{"compound": "rhombohedral Ca3Pd8Cu intermetallic", "space_group": "R3m", "method": "DFT-r2SCAN", "interband ε_2 at 0.5 eV": 69, "interband ε_2 at 0.75 eV": 50, "interband ε_2 at 1 eV": 41, "interband ε_2 at 1.25 eV": 34, "interband ε_2 at 1.5 eV": 24, "interband ε_2 at 2 eV": 15}
{"compound": "triclinic CuC6O4N8H4", "space_group": "P-1", "method": "r2SCAN+rVV10", "shear modulus of elasticity [GPa]": 12.0, "E-modulus [GPa]": 31.3, "Poisson ratio": 0.30, "ρ [g/cm^3]": 2.14, "bulk modulus [GPa]": 23.6, "elastic anisotropy (universal index)": 3.6}
{"compound": "trigonal barium molybdenum oxide Ba6Mo3O14", "space_group": "P3", "method": "r2SCAN+U", "magnetization M [μB/atom]": 0.00}
{"compound": "orthorhombic dysprosium gallium oxide Dy3GaO6", "space_group": "Cmc2_1", "method": "DFT-r2SCAN", "elastic constant C44 [GPa]": 62.5, "elastic constant C55 [GPa]": 54.7, "elastic constant C66 [GPa]": 53.4}
{"compound": "monoclinic cesium neptunium bromide Cs2NpBr8", "space_group": "C2/m", "method": "r2SCAN+rVV10 shifted to the HSE06 gap", "RI (long-wavelength limit)": 1.82, "high-frequency dielectric constant ε_∞": 3.32, "index of refraction at 589 nm": 1.91, "optical anisotropy Δn in the long-wavelength limit": 0.397, "birefringence Δn at 589 nm": 0.512, "direct absorption edge (α = 1 μm⁻¹) [eV]": 2.82}
{"compound": "monoclinic BrKO2Te", "space_group": "P2_1/m", "method": "DFT-r2SCAN", "effective hole mass parallel to b [m_0]": 0.83, "hole effective mass along the c axis [m_0]": 7.5}
{"compound": "monoclinic CrS4Sb", "space_group": "C2/m", "system": "Sb-121 Mossbauer data", "method": "r2SCAN+rVV10", "isomeric shift of Sb referred to InSb [mm/s]": 1.77, "nuclear quadrupole coupling constant of antimony [mm/s]": 2.96, "main component V_zz of the EFG tensor at Sb [×10²¹ V/m²]": -6.74, "asymmetry parameter η of the Sb EFG tensor": 0.22}
{"compound": "trigonal YPdPt2Ga2 intermetallic", "space_group": "P-3m1", "method": "DFT-r2SCAN", "spectral extent of optical hyperbolicity [eV]": 0.00, "average interband dielectric loss factor ε″ over the 800–2500 nm band": 38}
{"compound": "trigonal C2Cr6N", "space_group": "P-31m", "method": "DFT-r2SCAN", "K_0 [GPa]": 163}
{"compound": "tetragonal calcium iron phosphide Ca2Fe6P5", "space_group": "I4/mmm", "method": "DFT-r2SCAN", "Fe–P nearest-neighbor distance [Å]": 2.26, "Ca–P nearest-neighbor distance [Å]": 3.10}
{"compound": "monoclinic C10H8CoN14", "space_group": "C2/c", "method": "r2SCAN+rVV10 shifted to the HSE06 gap", "n(589 nm) at 12° from c": 1.73, "refractive index for 589 nm light polarised at an angle of 18° to the a-axis": 1.78, "b-axis refractive index at 589 nm": 1.87}
{"compound": "hexagonal cesium palladium sulfide Cs2Pd3S4", "space_group": "P6_3/mmc", "method": "r2SCAN+rVV10", "enthalpy of formation [eV per atom]": -0.89}